First-principles data

Formula	Space group	Functional	Remark	Structural energy difference relative to the Cmce form [meV atom⁻¹]
simple cubic elemental bismuth	Pm$\bar{3}$m	PBE+D3(BJ)	doubtful: it includes the strain energy of another functional's geometry	3.95
ZrTe2	Pa-3	PBE+D3(BJ)	-	269.5
α-cristobalite SiO2	P41212	DFT (PBEsol)	-	-6.48
elemental gallium (Ga)	Fm$\bar{3}$m	DFT-LDA	doubtful: it includes the strain energy of another functional's geometry	35.43
α-SnO	P4/nmm	rVV10	-	-116.4
fluorite-type cobalt disilicide	Fm$\bar{3}$m	WC	doubtful: it includes the strain energy of another functional's geometry	-26.71
plumbous oxide (PbO)	P6$_3$mc	MS2	doubtful: it includes the strain energy of another functional's geometry	172.0